Computed values

Calculations on Sn_In (site 4 of 4) in GaIn4As5 in Cm, monoclinic (1 in 12) with PET-OMAD-S (machine-learned potential) yield a substitution energy E_sub of 0.36 eV.
With DFT (PBE), we obtain for Al_Ga (site 3 of 3) in Ga3InAs2Sb2 in P3m1, trigonal (under +1.6% of biaxial strain in the (0001) plane, 1 in 12) a substitution energy E_sub of -0.18 eV.